- Fe₃Cu (Cmmm): DFT (r2SCAN) theoretical electronic band gap 0.0 eV